According to DFT-PBE, Ga6P3AsSb2 in Pm has a calculated gap between filled and empty levels of 0.028 eV. According to DFT-PBEsol, GaSb (gallium antimonide) in Cmc2_1 (biaxially strained by -1% in the (10-10) plane) has a calculated gap between filled and empty levels of 0.000 eV. According to DFT-PBEsol, Pb substituting for Al (site 1 of 3) in In2Al3Sb5 in Cm (1 in 9) has a calculated gap between filled and empty levels of 0.000 eV. At the PBE+D3(BJ) level, a neutral Te-on-Se antisite (next to 1 Bi and 2 Sb) in Bi3Sb3Se4Te5 in P1 (30-atom cell) shows a calculated gap between filled and empty levels of 0.066 eV. According to DFT-r2SCAN, neutral antisite Ga on the Al sublattice (GaAl) (site 1 of 2) in ordered Ga0.6Al0.4P in Cm (calculated in a cell of 30 atoms) has a calculated gap between filled and empty levels of 1.856 eV. At the TPSS level, Cl substituting for S (ClS) (site 2 of 2) in ordered SnS1.5Te0.5 in Ima2 (doped with 8.33% chlorine) shows a calculated gap between filled and empty levels of 0.000 eV. At the HSEsol level, a neutral Sn interstitial (Sn_i) in Sn3PtSe8 in P-3m1 (calculated in a cell of 36 atoms) (remark: doubtful: the step to a band edge, which was taken from another method's bands, may not hold here) shows a calculated gap between filled and empty levels of 0.000 eV. According to DFT (LDA), CdMnTe2 in Cmmm has a calculated gap between filled and empty levels of 0.000 eV.